{"formula": "monoclinic hafnium(IV) oxide", "sg": "P21/c", "case": "N-for-O substitution paired with a Sc-for-Hf substitution, S = 1/2 center of charge +1 and roughly C1 symmetry, on the O site coordinated by 3 Hf at 2.08 Å on average", "xc": "PBEsol on HSE06 geometries", "total spin population on the Hf atoms [electrons]": 0.02, "total spin population on the N atoms [electrons]": 0.72, "total spin population on the O atoms [electrons]": 0.26, "total spin population on the Sc atoms [electrons]": 0.00}
{"formula": "ordered Hf0.5Zr0.5O2", "sg": "Pc", "case": "Ta-for-Hf substitution paired with an Y-for-Zr substitution, spin-1/2 center of approximate C1 symmetry in the -1 charge state, polar o-phase, Hf and Zr ordered on alternate (001) planes", "xc": "r2SCAN on HSE06 geometries", "total spin population on the Hf atoms [electrons]": 0.02, "total spin population on the O atoms [electrons]": 0.23, "total spin population on the Ta atoms [electrons]": 0.64, "total spin population on the Y atoms [electrons]": 0.00, "total spin population on the Zr atoms [electrons]": 0.11}
{"formula": "HfSiO4", "sg": "I41/amd", "case": "P on Si's site next to Ti on Hf's site, charge 0, spin 1/2, about C2v symmetry", "xc": "r2SCAN on HSE06 geometries", "total spin population on the Hf atoms [electrons]": 0.01, "total spin population on the O atoms [electrons]": 0.06, "total spin population on the P atoms [electrons]": 0.00, "total spin population on the Si atoms [electrons]": 0.00, "total spin population on the Ti atoms [electrons]": 0.92}